{"formula": "rhombohedral Ta2VTi2C5", "sg": "R-3m, no. 166", "case": "-1.5% isotropic strain within the (0001) plane", "xc": "PET-OMAD-S (machine-learned potential)", "strain energy E_s [meV atom⁻¹]": 7.475, "average in-plane stress (tensile positive) [GPa]": -8.102}